Calculated properties

the yttrium gold telluride YAuTe2 (P-42_1m) was studied in HSE, where its computed band gap E_g equals 0.8 eV.